Calculated properties

cubic ZnSb2 (space group Pa-3) was studied in MACE-MPA-0 (machine-learned potential), where its lowest optical phonon at the zone centre (negative if imaginary) equals 10.61 cm⁻¹.
tetragonal Fe3Pt2Ni3 (space group P4mm) was studied in MACE-MPA-0 (machine-learned potential), where its lowest optical phonon at the zone centre (negative if imaginary) equals 89.95 cm⁻¹.
zinc-blende SiGe (space group F-43m) (+3.6% biaxial strain in the (110) plane, other dimensions held) was studied in GFN1-xTB (tight binding), where its lowest optical phonon at the zone centre (negative if imaginary) equals 273.3 cm⁻¹.
Within PBEsol, a freestanding sheet of GeAsSe (+2% biaxial strain in its plane) is found to have a lowest optical phonon at the zone centre (negative if imaginary) of 24.35 cm⁻¹.
tetragonal platinum(II) sulfide (PtS) (space group P42/mmc) (+1.8% shear strain between [110] and [001]) was studied in GFN1-xTB (tight binding) (remark: doubtful: it relaxed to a cell whose proportions differ from the given one's by over 8%), where its lowest optical phonon at the zone centre (negative if imaginary) equals 75.96 cm⁻¹.
Within MACE-MPA-0 (machine-learned potential), monoclinic Ta2V2CN3 (space group C2/m) is found to have a lowest optical phonon at the zone centre (negative if imaginary) of 99.80 cm⁻¹.
A freestanding sheet of WMoSe4 was studied in PET-MAD-S 1.6 (machine-learned potential), where its lowest optical phonon at the zone centre (negative if imaginary) equals 101.6 cm⁻¹.
Within PBE, monoclinic Ge2Si (space group C2/m) (-0.5% biaxial strain in the (001) plane) is found to have a lowest optical phonon at the zone centre (negative if imaginary) of 85.43 cm⁻¹.